Simulation summary

r2SCAN predicts that BaCa3La6Sc4Mg6Ge10H6 [P4mm] has a shear modulus of 43 GPa and a Young's modulus of 104 GPa.